mercury zinc telluride (HgZn2Te3) [No. 156], +3.6% shear strain between [1-100] and [11-20] | hybrid DFT (HSE06) | avg. NN distance r_NN 2.686 angstrom | shortest center-to-vertex distance in the Te coordination polyhedron 2.654 angstrom | largest Te–ligand distance in the first coordination shell 2.812 angstrom
Ta-Co-Cu compound TaCoCu4 [No. 216], on the lattice of TaIrCu4 | DFT (r2SCAN) | avg. NN distance r_NN 2.502 angstrom | mean bond length between the Co site and its 16 nearest neighbours 2.810 angstrom